DFT results

Formula & Symmetry & Case & Theory & Remark & Result \\
\hline
scandium sulfide Sc$_{2}$S & P4/nmm, tetragonal & - & HSE06 hybrid DFT & - & computed bandgap 0.00 eV \\
aluminum germanide Al$_{4}$Ge & I4/m, tetragonal & - & DFT-LDA & without LO-TO splitting & maximum zone-center phonon frequency (no LO-TO splitting) 283 cm^-1 \\
ZrTe2Se & P21/m & - & r2SCAN+D3(BJ) & - & average distance from Se to its 4 nearest neighbors 2.795 Å \\
hafnium telluride HfTe & P-6m2, hexagonal & pressure: 4 GPa & TM & - & electronic density of states near the Fermi level (within about 0.2 eV) 0.110 states/eV per atom \\
Hg$_{3}$CdTe$_{2}$Se$_{2}$ & C2, monoclinic & - & Stillinger-Weber (force field) & - & V/N 30.8 Å^3/atom \\
VPtGe & P21/m & +4.5% biaxial strain in the (100) plane, other dimensions held & rMS-RPBEl & - & electronic density of states near the Fermi level (within about 0.2 eV) 0.609 states/eV per atom \\
In2GaAlSbP3 & Pm & - & r2SCAN0 & doubtful: it includes the strain energy of another functional's geometry & ΔE$_{mix}$ vs. Pm Ga$_{3}$AlSbP$_{3}$ and Pm In$_{3}$AlSbP$_{3}$ -23.40 meV atom⁻¹ \\
CoTaO₃ & R3̄ & - & BLYP & - & highest spin moment of any atom 1.908 μB \\
ordered Cd$_{0.2}$Hg$_{0.8}$Te & I-4m2, tetragonal & - & PET-MAD-S 1.6 (machine-learned potential) & - & V/N 35.5 Å^3/atom \\
barium gold silicide BaAuSi$_{3}$ & I4mm, tetragonal & - & r2SCAN meta-GGA & - & phonon contribution to the basal-plane electrical resistivity at 300 K 13.79 μΩ·cm; ρ$_{ph}$(300 K) along c 73.33 μΩ·cm; electron-phonon coupling parameter 0.410; electronic MFP λ$_{e}$ (T = 300 K) 10.44 nm \\
Bi$_{4}$S$_{4}$I$_{3}$Cl & Cm, monoclinic & - & r2SCAN+D3(BJ) & - & ρ 5.958 g cm⁻³; mean nearest-neighbor separation 2.869 Å; unit-cell parameter a 27.26 Å; b-axis length 4.117 Å; c-axis lattice parameter 7.102 Å; lattice parameter β (conventional cell) 105.1 deg \\
aluminum tantalum oxide AlTaO$_{4}$ & F-43m, cubic & - & DSH & - & computed direct band gap 9.539 eV \\